## amorphous gallium zinc oxide with an atomic Ga:Zn ratio of 5:1, Zn atom (bonded to 5 O at 1.96 to 2.12 Å), quenched structure 1, no defects
r2SCAN results
remark: such values missed their lab check; a learned potential made the glass
electric quadrupole interaction constant C_Q(⁶⁷Zn): 27.8 MHz
electric field gradient asymmetry parameter: 0.24

## a-In–Ga–Zn–O with cation ratio In:Ga:Zn = 1:1:2, In atom (neighbours O at 2.06, 2.10, 2.28 and 2.33 Å; H at 1.72 Å; nearest metal Zn at 3.06 Å; 1.72 Å from the defect) at an O vacancy holding two H (charge +2; as one H on metal and a hydroxyl; the missing O was bonded to 2 In and 2 Zn; nearest metals In at 2.0 Å, Zn at 2.5 Å, In at 2.8 Å, Zn at 3.1 Å and Zn at 3.5 Å)
LAK on r2SCAN geometries results
remark: such values missed their lab check, which had only other elements; a learned potential made the glass; the sign means little, as η is near 1
¹¹⁵In nuclear quadrupole coupling constant (C_Q): -351 MHz
electric field gradient asymmetry parameter: 0.95

## TiN(111), with a full layer of NH in the places of the next N, reaction N-H* + SiMe3(NMe2) → N-SiMe3* + HNMe2 (SiMe3(NMe2) = (dimethylamino)trimethylsilane), 0.93 nm² cell
r2SCAN+rVV10 results
d_TS(H–N) of the bond formed in the reaction: 1.04 Å
d_TS(Si–N) of the bond formed in the reaction: 2.26 Å
d_TS(N–H) of the bond cleaved in the reaction: 2.29 Å
d_TS(Si–N) of the bond cleaved in the reaction: 2.01 Å
minimum possible magnitude of the transition state's imaginary frequency: 133 cm⁻¹
zero-point correction to the TS energy referenced to the separated reactants: 0.20 eV

## Pca2_1 HfO₂ (001) slab in vacuum (6 cation layers), c as the polar axis, (1×2) cell, adsorbates: 2 OH⁻ (positive face) and 2 H⁺ (negative face), defects per 52 Å² cell: 2 In_Hf and 1 V_O, dopant site: outermost cation layer at the negative polar face
r2SCAN+rVV10 results
remark: not checked against measurements; sensitive to the arrangement of H; the k-mesh can miss a band edge
ionization energy at the positive polar face: 6.69 eV
IP (P⁻ surface): 5.69 eV
depth of the conduction band minimum below the vacuum level of the positive polar face: 3.70 eV
electron affinity of the negative polar surface: 2.70 eV
computed E_gap (counting any surface states): 3.0 eV

## gas-phase dissociation IrCp(CO)(SMe2) → Ir(CO)(SMe2) + Cp
B2GP-PLYP-D3(BJ)//ωB97X-D3(BJ) results
remark: not checked against measurements
bond dissociation energy (BDE) at 0 K: 3.82 eV

## amorphous HfO2 with 6.7 OH per nm², full inhibitor layer of methanethiol (bound by MeSH + OH* → CH3S* + H2O), 1.19 nm² cell, 3.3 molecules per nm²
r2SCAN+rVV10 results
remark: one patch of a glass that a learned potential made
E_HOMO − E_vac of the slab: -5.76 eV
lowest unoccupied state of the slab, referenced to vacuum: -1.86 eV

## α-cristobalite SiO2(101) with 4.9 OCH3 per nm², recoil ejection of H from the surface, kick along the outward normal to the H atom, which has 1 H-C bond to the surface and is outermost, 1.63 nm² cell at 0 K
HSE06 on r2SCAN geometries results
remark: not checked against measurements
neutral H removal energy at frozen geometry: 4.73 eV

## bare Ru(0001) surface, reaction C2H3O2* + H2O → AcOH + OH* at a full inhibitor layer of acetic acid (bound by AcOH → C2H3O2* + ½ H2; 7.6 per nm²), 1.57 nm² supercell
r2SCAN+rVV10 results
remark: this method missed its lab check on layers' densities and losses
apparent barrier (transition state vs. separated reactants): 0.61 eV
reaction energy from the separated reactants to the adsorbed products: 0.48 eV
energy of the separated products relative to the separated reactants: 1.57 eV
byproduct desorption energy, E_des: 1.09 eV

## amorphous In-Ga-Zn oxide (In:Ga:Zn = 2:1:1), O atom (neighbours Zn at 1.98 Å (which has 4 O), In at 2.06 Å (5 O), In at 2.09 Å (6 O)), defect-free, quenched sample 2, 1 eV broadening, energy scale calibrated to ZnO's measured peak
r2SCAN with half a core hole results
remark: such values missed their lab check; a learned potential made the glass
leading-edge position of the O K-edge XAS at σ_abs = 0.25 Mb: 531.32 eV
O K-edge XAS centroid (528–548 eV): 538.18 eV
oxygen K-edge absorption peak energy (1st of 4 peaks): 533.6 eV
O K-edge absorption peak energy (2nd of 4 peaks): 535.1 eV
hν at O K-edge XAS peak 3 of 4: 537.5 eV
O K-edge XAS peak position (4th of 4 peaks): 542.7 eV

## HCHO adsorbed on Ni/Si-terminated NiSi(010) (axes b < a < c)
RPBE//rev-vdW-DF2 results
remark: the same calculation in rev-vdW-DF2 missed its lab check on binding energies
ΔG of adsorption at 200 °C and a pressure of 10 Pa, harmonic adsorbate model: -0.38 eV
ΔG of adsorption at 300 °C and a pressure of 10 Pa, harmonic adsorbate model: -0.12 eV
ΔG of adsorption at 400 °C and a pressure of 10 Pa, harmonic adsorbate model: 0.14 eV

## isolated neutral Te–Cs atom pair, lowest electronic state found, relative to the separated-atom limit
scalar-relativistic ωB97M-V results
remark: not checked against measurements
interatomic potential energy U(r) at r = 0.35 Å: 10181.8 eV
interatomic potential energy U(r) at r = 0.4 Å: 7125.9 eV
interatomic potential energy U(r) at r = 0.45 Å: 5113.2 eV
interatomic potential energy U(r) at r = 0.5 Å: 3767.6 eV
interatomic potential energy U(r) at r = 0.6 Å: 2093.8 eV
interatomic potential energy U(r) at r = 0.7 Å: 1259.7 eV

## interstitial F in a non-crystalline In-Ga-Zn mixed oxide (In:Ga:Zn = 2:3:1 by moles of metal), E_F = E_CBM, μ = ½E(F₂)
HSE06 results
remark: a learned potential made the glass; not checked against measurements
SD of E_form over sites (charge state -1): 0.31 eV